* La3IrPd2Sn3 [P-62m], neutral Sn interstitial, 27-atom cell: HSE06 density of states within about 0.4 eV of the Fermi level 0.244 states/eV per atom
* ordered Zr0.5Ti0.5FeH [#12]: r2SCAN+rVV10 (remark: doubtful: the cells may be in different spin or electronic states, so their differences needn't come from the stated change) density of states within about 0.4 eV of the Fermi level 0.571 states/eV per atom, energy of mixing from TiFeH and ZrFeH in the Pmma structure 89.95 meV/atom
* GdMn2Si2 [#139]: optPBE-vdW density of states within about 0.4 eV of the Fermi level 0.657 states/eV per atom, spin polarisation near the Fermi level -6.56 %, largest spin moment on one atom 6.748 μB
* TiMo3S5Se3 [#8], S_Mo^{×} center (site 2 of 3), simulation box of 24 atoms: vdW-DF3-opt1 density of states within about 0.4 eV of the Fermi level 0.417 states/eV per atom